crystal & space group & system & functional & remark & isotropic ¹¹⁵In hyperfine coupling a [MHz] & axial ¹¹⁵In hyperfine coupling b (A∥ = a + 2b) [MHz] \\
\hline
cubic In$_2$O$_3$ & - & gallium–carbon defect pair (Ga$_{In}$–C$_{O}$), charge +3, spin 1/2, on the In site with 6 O at a mean 2.19 Å, about C1 symmetry, nucleus: In with 5 O at 2.09 to 2.20 Å, with the most spin & HSE06 hybrid DFT & probably depends on the cell's size; the isotropic part lacks core polarization & 813 & 13.0 \\
zinc-blende InP & F-43m & P on In's site next to a vacancy of In, charge 0, spin 1/2, about Cs symmetry, nucleus: In with 4 P at 2.51 to 2.73 Å, 6.27 Å from the atom with the most spin, mean of 2 alike & r²SCAN on HSE06 geometries & a lower, rearranged state exists; the isotropic part lacks core polarization; in a test radical the isotropic part was over 25% off the all-electron value & 55.7 & 4.30 \\